ZrNbP [Pnma] by r²SCAN → L* value 79, CIE 1976 a* coordinate -1, CIE b* 4, CIE 1976 a,b chroma 4